rhombohedral cobalt nickel titanium oxide (CoNiTi₂O₆) (R3, rhombohedral) was studied in r²SCAN+rVV10 (remark: not the ground state; doubtful: it includes the strain energy of another functional's geometry), where its energy of mixing from NiTiO3 and CoTiO3 in the R-3 structure equals 3.230 meV/atom.